Calculated properties

1. La6IrBr11 (C2/m): r2SCAN+rVV10 4p orbital population per Br atom (occupied states) 5.3, occupied Br 4p band center relative to the valence band maximum -4.79 eV
2. MoNi2Rh6 (C2/m): r2SCAN meta-GGA 4d orbital population per Mo atom (occupied states) 5.1, occupied Mo 4d band centre relative to EF -3.32 eV, 3d orbital population per Ni atom (occupied states) 8.7, occupied Ni 3d band centre relative to EF -1.93 eV, 4d orbital population per Rh atom (occupied states) 8.2, occupied Rh 4d band centre relative to EF -3.09 eV
3. L21 MnFe₂Ge: r2SCAN meta-GGA 4p orbital population per Ge atom (occupied states) 3.4, occupied Ge 4p band centre relative to EF -4.60 eV
4. AlZn₂PdY₄ (R3̄m): r2SCAN meta-GGA 3p orbital population per Al atom (occupied states) 2.6, occupied Al 3p band centre relative to EF -1.96 eV